Simulation summary

Calculations on Ba2SnTiO6 (space group P4/mmm) (started as Pmm2) with DFT (PBE) yield a density of 6.484 g/cm³, a mean distance to the nearest neighbour of 2.189 Å, a lattice constant a of 5.784 Å, a lattice constant c of 4.112 Å and a shortest distance from Sn to another atom of 2.056 Å.
With DFT (PBEsol), we obtain for trigonal FeMoPBi (space group P3m1) a density of 10.05 g/cm³, a mean distance to the nearest neighbour of 2.418 Å, a lattice constant a of 3.305 Å, a lattice constant c of 6.846 Å and a mean distance from the Bi site to its 6 nearest neighbours of 2.816 Å.
With PBE+D3(BJ), we obtain for trigonal ReWS3Se (space group P3m1) a density of 8.375 g/cm³, a mean distance to the nearest neighbour of 2.420 Å, a lattice constant a of 3.219 Å, a lattice constant c of 12.05 Å and a mean distance from the Re site to its 6 nearest neighbours of 2.387 Å.
With DFT (PBE), we obtain for tetragonal SnNbPb2S6 (space group P4/mmm) a density of 5.520 g/cm³, a mean distance to the nearest neighbour of 2.614 Å, a lattice constant a of 4.909 Å, a lattice constant c of 10.22 Å and a mean distance from the S site to its 2 nearest neighbours of 2.488 Å.
Calculations on Au3Ni3Sn2 (space group P-6m2) with DFT (PBEsol) yield a density of 13.22 g/cm³, a lattice constant a of 5.853 Å, a lattice constant c of 4.250 Å and a mean distance from the Ni site to its 12 nearest neighbours of 2.815 Å.
Calculations on trigonal Al6N5As (space group P3m1) with DFT (PBEsol) yield a density of 3.463 g/cm³, a mean distance to the nearest neighbour of 1.937 Å, a lattice constant a of 3.072 Å, a lattice constant c of 18.00 Å and a mean distance from the As site to its 4 nearest neighbours of 2.939 Å.
Calculations on rhombohedral ordered ZnS0.5Se0.5 (space group R3m) with DFT (PBEsol) yield a density of 4.836 g/cm³, a mean distance to the nearest neighbour of 2.349 Å, a lattice constant a of 3.885 Å, a lattice constant c of 19.05 Å and a mean distance from the Zn site to its 4 nearest neighbours of 2.381 Å.
In experiments on FeNi (tetrataenite, P4/mmm), the density is 8.28 g/cm³. With DFT-LDA, we obtain for rhombohedral FeNi (space group R-3m) (remark: doubtful) a density of 9.239 g/cm³ and a mean distance to the nearest neighbour of 2.430 Å.